First-principles data

chalcopyrite CuGaTe2 (space group I-42d) by SCAN => V/N 27 Å³/atom